Simulation summary

## InB6As7 (R3)
SOGGA results
elastic constant C13: 49.21 GPa
elastic constant C33: 280.5 GPa
elastic constant C44: 86.87 GPa
Poisson's ratio (Hill average): 0.191
Vickers hardness (empirical estimate): 14.45 GPa
longitudinal speed of sound in a polycrystal: 6.725 km/s

## InAlB2N4 (P3m1, #156)
DFT (PBEsol) results
elastic constant C13: 111.6 GPa
elastic constant C33: 627.0 GPa
elastic constant C44: 70.66 GPa
median energy of the optical transitions: 7.323 eV
Poisson's ratio (Hill average): 0.333
Vickers hardness (empirical estimate): 12.46 GPa

## RbAlAsH (P63mc, #186)
DFT (PBEsol) results
elastic constant C13: 16.69 GPa
elastic constant C33: 51.11 GPa
elastic constant C44: 22.46 GPa
Poisson's ratio (Hill average): 0.234
longitudinal speed of sound in a polycrystal: 4.424 km/s
transverse speed of sound in a polycrystal: 2.607 km/s

## CBrN (R3m, #160)
DFT (LDA) results
elastic constant C13: 2.88 GPa
elastic constant C33: 151.8 GPa
elastic constant C44: 3.72 GPa
Poisson's ratio (Hill average): 0.286

## 1T-titanium disulphide
DFT (LDA) results
elastic constant C13: 18.82 GPa
elastic constant C33: 83.09 GPa
elastic constant C44: 29.56 GPa
Poisson's ratio (Hill average): 0.199

## Lu2CN2O2 (P-3m1, #164)
DFT (PBEsol) results
elastic constant C13: 97.04 GPa
elastic constant C33: 268.5 GPa
elastic constant C44: 12.43 GPa
Poisson's ratio (Hill average): 0.396

## InAlPAs (P3m1, #156)
DFT (PBEsol) results
elastic constant C13: 37.13 GPa
elastic constant C33: 140.4 GPa
elastic constant C44: 27.44 GPa
Poisson's ratio (Hill average): 0.290
Vickers hardness (empirical estimate): 5.077 GPa
longitudinal speed of sound in a polycrystal: 5.149 km/s

## zirconium orthogermanate (ZrGeO4) (I41/amd, #141)
DFT (PBEsol) results
elastic constant C13: 141.4 GPa
elastic constant C33: 434.8 GPa
elastic constant C44: 86.14 GPa
Poisson's ratio (Hill average): 0.318
longitudinal speed of sound in a polycrystal: 7.695 km/s
transverse speed of sound in a polycrystal: 3.972 km/s